Compound, Space group, Case, Functional, Remark, Result
HfO2/SiO2 on Si(110), -, Hf atom (bonded to 5 O at 2.02 to 2.11 Å; 3.3 Å from the defect's centre; 3.5 Å into the amorphous HfO2 from the SiO2/HfO2 interface nearest the channel's lower face) at interstitial H (charge +1; 5.2 Å into the amorphous HfO2 from the SiO2/HfO2 interface nearest the channel's lower face) in a stack, HSE06 ΔSCF, atoms' shifts narrowly missed their lab check; one small model of the interface; includes a wider rearrangement of the stack; a final state kept from drawing electrons into an empty level; the frozen core made Hf's shifts 21% too large in test molecules, "Hf 4f BE shift (reference: mean peak position inside the amorphous HfO2, defect absent) 0.39 eV"
atomic Si adsorbed on Pt(111), -, -, rev-vdW-DF2, -, net atoms-in-molecules (AIM) charge of the adsorbate 1.17 e; change in work function due to adsorption of one adsorbate per 1.29 nm² -0.23 eV; largest harmonic frequency of the adsorbed species 336 cm^-1
transition state of the gas-phase ligand exchange PtH2(MeCp)(CH3) + AlH3 → PtH3(MeCp) + AlH2(CH3), -, reaction step 1 of 2 on the singlet potential energy surface, ωB97X-D3(BJ), -, Al–C distance (bond formed in the reaction) 2.40 Å; Al-C MBO (bond formed on reaction) 0.30
hafnium oxide, Pca2_1, "substitutional scandium impurity at the hafnium site, charge +1, spin 1, about C1 symmetry, nucleus: O with 3 Hf at 2.02 to 2.22 Å, 2.57 Å from the atom with the most spin", DD-PBE0 on HSE06 geometries, "a lower, rearranged state exists; the electron may be partly the host's own", isotropic ¹⁷O HFCC -6.80 MHz; electron–nuclear dipolar coupling constant T for ¹⁷O (A∥ = A_iso + 2T) -7.94 MHz; CQ(¹⁷O) 2.06 MHz; spin density integrated over the atom's Voronoi cell 0.092 electrons
"AlH(CH3)2/Al3Sc(111) (Al/Sc termination, acac precoverage 2.5 × 10¹⁴ cm⁻²)", -, "2.03 nm² cell, acac: acetylacetonate", optB88-vdW//rev-vdW-DF2, the same calculation in rev-vdW-DF2 missed its lab check on clean surfaces, adsorption energy E_ads (negative = bound) -1.44 eV
C2H6* → 2 CH3* on Ir(100), -, -, optB88-vdW//rev-vdW-DF2, not checked against measurements, reaction energy for separately adsorbed reactants and products -0.07 eV
polar o-ZrO2 with 6.25% of the cations replaced by Nd and 1.56% of the O sites left vacant as compensation, -, "(111) layer under equibiaxial strain of +2%, one Zr30Nd2O63 special quasi-random cell, domain-wall-free polarization reversal through the tetragonal phase", r²SCAN+rVV10, not checked against measurements; probably an upper bound; the tetragonal structure is distorted, switching barrier Eb 27.8 meV per formula unit
TiRu, Pm-3m, "vacancy-assisted rhenium migration, Ti-site substitutional–vacancy pair, vacancy also on the Ti site", r2SCAN, not checked against measurements; may not be converged with the cell's size, solute–vacancy binding energy (positive = attractive) 0.42 eV